Computed values

Cr4F11O (P1, no. 1) by r2SCAN+U -> mh* (9° from b) 43 m₀
Ga3Ir4V (I4/mmm, no. 139) by r2SCAN+SOC -> magnetocrystalline anisotropy energy per unit volume 0.20 MJ/m³, magnetocrystalline anisotropy energy 0.14 meV per magnetic atom
O8Tc2V (C2/m, no. 12) by r2SCAN+rVV10 -> maximum sphere-projected spin moment 1.44 μB
iodopyromorphite (IO12P3Pb5) by DFT (r2SCAN) -> nearest-neighbour bond length d(P–O) 1.53 Å, nearest-neighbour bond length d(Pb–O) 2.36 Å, nearest-neighbour bond length d(Pb–I) 3.33 Å
HfPd6Pt (P4/mmm, no. 123) by DFT (r2SCAN) -> lightness in the CIE L*a*b* color space 81, CIELAB a* (+ red, − green) -3, CIELAB b* (+ yellow, − blue) -1, chroma in the CIE L*a*b* colour space 3
KNa2P3O9 (P-1) by DFT (r2SCAN) -> elastic modulus c24 0.1 GPa, elastic modulus c25 2.4 GPa, elastic modulus c26 -3.7 GPa, elastic modulus c34 -3.6 GPa, elastic modulus c35 -0.8 GPa, elastic modulus c36 0.8 GPa
AlSbTi6 (Amm2, no. 38) by DFT (r2SCAN) -> titanium 3d density of states at the Fermi energy per eV per titanium atom 0.59, aluminum 3p density of states at the Fermi energy per eV per aluminum atom 0.13, antimony 5s density of states at the Fermi energy per eV per antimony atom 0.003, antimony 5p density of states at the Fermi energy per eV per antimony atom 0.053
half-Heusler MnPdSb (F-43m, no. 216) by DFT (r2SCAN) -> formation energy per atom -0.48 eV per atom